Computed values

PET-OMat-S (machine-learned potential) gives Mg5NiO6 (C2/m, #12) (remark: without LO-TO splitting) a highest zone-center phonon of 548 cm⁻¹.
PBEsol gives ZnPb2HgS4 (P-42m, #111) (lattice fixed to that of ZnCd2HgS4) a calculated smallest direct gap of 0.858 eV.
RS-DDH gives YBiO2S (P3m1, #156) a calculated smallest direct gap of 3.798 eV.
optB88-vdW gives TiWSi (P4/nmm, #129) a formation energy of -0.37 eV per atom.
Experiment gives Cu3Pt (disordered fcc (A1), Fm-3m) a band gap of 0 eV (metallic, no gap). HSE06 predicts that Cu3Pt (I4/mmm) has a calculated band gap of 0.00 eV.
SevenNet-l3i5 (machine-learned potential) gives CdPb3Se3Te (R3m, #160) a formation energy of -0.44 eV per atom.
HSE06 gives Ta2Si (P-3m1) a density of states within about 0.2 eV of the Fermi level of 0.275 states/eV per atom and a mean Fermi velocity of 5.297 10⁵ m/s.
r2SCAN predicts that SrPd2SiAs (I4mm, #107) has a density of states within about 0.2 eV of the Fermi level of 0.433 states/eV per atom, a Drude plasma energy (mean over directions) of 4.626 eV, a Drude plasma energy (in the basal plane) of 4.013 eV, a Drude plasma energy (along c) of 5.657 eV, a resistivity times mean free path, ρλ (mean over directions) of 14.53 10⁻¹⁶ Ω m² and a resistivity times mean free path, ρλ (in the basal plane) of 18.05 10⁻¹⁶ Ω m².
As measured, BeTe (F-43m) has a smallest direct gap of 4.1 eV (zinc blende, 300 K, optical reflection). CAM-B3LYP gives BeTe (F-43m) a calculated smallest direct gap of 7.304 eV.
PBEsol gives Hg2Zn5STe6 (R3m) (remark: without LO-TO splitting) a highest zone-center phonon of 305 cm⁻¹.
HSE06 gives ZrWSi (Fmmm, #69) a formation energy of -0.46 eV per atom.
r2SCAN gives Pd5In (R32, #155) a resistivity from phonons at 300 K (in the basal plane) of 6.798 μΩ cm, a resistivity from phonons at 300 K (along c) of 12.47 μΩ cm, an electron-phonon coupling constant λ of 0.152 and an electrons' mean free path at 300 K of 16.12 nm.